Computed values

Formula; Space group; Theory; Calculated Eg [eV]
SnKTe2; No. 140; r²SCAN+rVV10; 0.0